Simulation summary

## Fe2CoPt [I4/mmm]
EAM (force field) results
volume per atom: 11.9 Å³ per atom

## Ba$_{2}$SbSnP [P2$_{1}$/m]
DFT (PBEsol) results
volume per atom: 36.5 Å³ per atom